When Be on Ga's site next to Be on Ga's site in wurtzite GaN (space group P63mc) (charge -1, Cs symmetry, local vibrational mode: the 3rd highest of 9, mainly a stretch of N-Be, in a phonon gap) is calculated with r2SCAN, the fractional contribution to the kinetic energy of the mode from one nitrogen atom located 1.84 Å from the defect beryllium is 0.45, the proportion of the vibrational mode's kinetic energy carried by the defect Be with the larger separation from its closest N is 0.29, the fractional contribution to the kinetic energy of the mode from one nitrogen atom located 1.77 Å from the defect beryllium is 0.05 and the angle of the vibration direction to the c-axis for the defect's beryllium atom with the greater distance to its nearest nitrogen neighbor is 8 degrees.

We ran DD-PBE0 on HSE06 geometries on a substitutional silicon impurity at the gallium site next to a missing arsenic atom in zinc-blende GaAs (charge +1, spin 1/2, about Cs symmetry, nucleus: Ga with 4 As at 2.44 to 2.49 Å, 4.04 Å from the atom with the most spin, mean of 2 alike) (remark: this charge is never the stable one) and found that its integrated spin magnetization in the atom's Voronoi volume is 0.027 electrons.

When an O vacancy plus N close to the interface between Al2O3 and the cation-terminated (001) face of In0.5Ga0.5As (0.1 Å below interface 1 on the In0.5Ga0.5As side, top Al2O3/cation-terminated In0.5Ga0.5As(001) interface) is calculated with HSE06 (remark: one site in one model; includes a wider rearrangement of the stack; not checked against measurements), the binding energy of N relative to a free N atom (positive if bound), charge state +1 before and after binding is 4.58 eV, the binding energy of N relative to a free N atom (positive if bound), charge state 0 before and after binding is 3.66 eV, the binding energy of N relative to a free N atom (positive if bound), charge state -1 before and after binding is 6.23 eV, the binding energy of N in the p-type limit (E_F at the In0.5Ga0.5As VBM, free-atom reference, positive if bound) is 4.25 eV, the N removal energy referenced to the free atom at E_F = (E_c + E_v)/2 of In0.5Ga0.5As (positive if bound) is 3.99 eV and the BE w.r.t. free N atom (positive = bound, E_F at In0.5Ga0.5As CB edge) is 3.92 eV.

We ran ωB97X-D3(BJ) on the transition state of the gas-phase abstraction Ni(EtCp)2 + CH3 → Ni(cyclo[C(CH2CH2)CHCHCHCH])(EtCp) + CH4 (reaction path with spin multiplicity 2) (remark: spin-contaminated) and found that its C···H separation in the bond undergoing cleavage is 1.32 angstrom, its order of the breaking carbon-hydrogen bond from Mayer analysis is 0.53, its length of the forming C–H bond is 1.37 angstrom and its Mayer bond order of the incipient C···H bond is 0.53.

We ran HSE06 ΔSCF on r²SCAN+rVV10 geometries on a C atom (in a molecule with no bond to the surface; bonded to 3 C and Hf; one of 2 alike) of intact adsorbed Hf(MeCp)2Me(OMe) on β-Si3N4 (0001) with surface densities of 6.0 nm⁻² for NH2 and 6.0 nm⁻² for NH (coverage 0.67 × 10¹⁴ cm⁻²) (remark: not checked against measurements) and found that its core-level C 1s binding-energy shift (relative to C bonded to 3 C and Hf in gaseous Hf(MeCp)2Me(OMe)) is -1.04 eV.

We ran HSE06 on r²SCAN geometries on a Ga atom (bonded to 4 O at 1.85 to 1.93 Å) in gallium zinc oxide (amorphous, 1 Ga per 1 Zn) (sample 4, generated by quenching, no defect introduced) (remark: such values missed their lab check; a learned potential made the glass; the sign means little, as η is near 1) and found that its ⁷¹Ga NMR quadrupolar coupling parameter C_Q is 18.4 MHz.

When one impact of a neutral 50 eV Ar atom on free sheet of graphene (incident at 55° from the normal, on a line that passes 1.92 Å from C at the top and 1.27 Å from C at the top, slab at 0 K, depths below the host's highest atom, negative above it) is calculated with r²SCAN molecular dynamics (remark: one trajectory, not a mean), the E_kin of the projectile at 26.5 fs is 36.18 eV, the E_kin of the projectile at 27.4 fs is 35.09 eV, the E_kin of the projectile at 36.5 fs is 26.95 eV, the E_kin of the projectile at 54.1 fs is 23.66 eV, the E_kin of the projectile at 72.1 fs is 24.43 eV and the E_kin of the projectile at 84.1 fs is 24.52 eV.

We ran r2SCAN on an additional Cl atom in a-Ta50C25N25 (averaged over amorphous models, bottleneck saddle of the minimum-barrier percolation path) (remark: a learned potential made the glass) and found that its distance from Cl to the nearest host atom is 2.36 angstrom and its coordination of Cl is 8.